Computed values

ωB97X-D3(BJ) predicts that gaseous Ru(EtCp)Et(CO)2⁻ (doublet, anion of: dicarbonyl(ethyl)(ethylcyclopentadienyl)ruthenium) has a Hirshfeld spin population on the ethylcyclopentadienyl ligand of 0.15, a Hirshfeld spin density on the ethyl group of 0.01, a lowest spin population on any one carbonyl ligand from Hirshfeld analysis of 0.02 and a highest Hirshfeld spin density on any one CO ligand of 0.50.